First-principles data

Formula & Space group & Case & Functional & Remark & Result \\
\hline
Cu5 Mg4 Zn1 (110) surface & P4/mmm & 6.5-Å-thick slab & HSEsol & doubtful & density of states within about 0.2 eV of the Fermi level 0.268 states/eV per atom \\
Ag1 Au1 Mg2 & Fm$\bar{3}$m & - & LDA & - & density of states within about 0.2 eV of the Fermi level 0.274 states/eV per atom; mean Fermi velocity 12.58 10⁵ m/s \\
Ag2 Ba4 N1 (010) surface & P2$_1$/m & 11.5-Å-thick slab & optB88-vdW & doubtful: the cells may differ in a second way, such as a distortion that only some of them made, so their differences needn't come from the stated change & density of states within about 0.2 eV of the Fermi level 0.830 states/eV per atom \\
Al1 Hf1 Ni1 Pd1 (11$\bar{2}$0) surface & P6$_3$mc & 10.4-Å-thick slab & r2SCAN+rVV10 & - & density of states within about 0.2 eV of the Fermi level 0.600 states/eV per atom \\